Computed values

crystal; space group; functional; zero-frequency electronic refractive index; ε∞; RI at 589 nm; birefringence Δn at long wavelengths; birefringence at 589 nm; absorption threshold for vertical transitions at α = 1 μm⁻¹ [eV]
YZn3N3; P63/mmc; r2SCAN shifted to the HSE06 gap; 2.54; 6.44; 2.73; 0.012; 0.060; 1.87